DFT results

According to r²SCAN+rVV10, a free-standing (111) film of 10 cation layers cut from polar orthorhombic (Pca21) ZrO2 (polar axis c, with 4 H2O taken up on each face and 1 × (H⁺ taken off on the positive face and H⁺ added on the negative face) per 46 Å² cell) (remark: not checked against measurements) has a mean cation–anion bond length in cation layer 1 (numbered from the positively polarized face) of 2.170 Å, a mean cation–anion bond length in cation layer 2 (numbered from the positively polarized face) of 2.151 Å, a mean cation–anion bond length in cation layer 3 (numbered from the positively polarized face) of 2.149 Å, a mean cation–anion bond length in cation layer 4 (numbered from the positively polarized face) of 2.148 Å, a mean cation–anion bond length in cation layer 5 (numbered from the positively polarized face) of 2.148 Å and a mean cation–anion bond length in cation layer 6 (numbered from the positively polarized face) of 2.148 Å. According to r²SCAN+rVV10, a freestanding (101)-oriented HfO2 thin film 8 cation layers thick, cut from the ferroelectric orthorhombic Pca2_1 phase (polar axis c, in-plane lattice relaxed, with areas as cut, with 1 × (OH⁻ added on the positive face and H⁺ added on the negative face) per 36 Å² cell) (remark: not checked against measurements) has a mean cation–anion bond length in cation layer 1 (numbered from the positively polarized face) of 2.061 Å, a mean cation–anion bond length in cation layer 2 (numbered from the positively polarized face) of 2.155 Å, a mean cation–anion bond length in cation layer 3 (numbered from the positively polarized face) of 2.136 Å, a mean cation–anion bond length in cation layer 4 (numbered from the positively polarized face) of 2.126 Å, a mean cation–anion bond length in cation layer 5 (numbered from the positively polarized face) of 2.126 Å and a mean cation–anion bond length in cation layer 6 (numbered from the positively polarized face) of 2.124 Å. At the r²SCAN+rVV10 level, a free-standing (-111) film of 5 cation layers cut from monoclinic (P21/c) Hf0.5Zr0.5O2 (Hf and Zr in alternate planes, with 6 H2O taken up on each face per 44 Å² cell) (remark: not checked against measurements; some molecules are loosely bound and turn easily; sensitive to the arrangement of H) shows a mean metal–ligand bond distance ⟨d⟩ in metal layer 1 numbered from the termination with the higher vacuum level of 2.144 Å, a mean metal–ligand bond distance ⟨d⟩ in metal layer 2 numbered from the termination with the higher vacuum level of 2.133 Å, a mean metal–ligand bond distance ⟨d⟩ in metal layer 3 numbered from the termination with the higher vacuum level of 2.134 Å, a mean metal–ligand bond distance ⟨d⟩ in metal layer 4 numbered from the termination with the higher vacuum level of 2.132 Å and a mean metal–ligand bond distance ⟨d⟩ in metal layer 5 numbered from the termination with the higher vacuum level of 2.144 Å.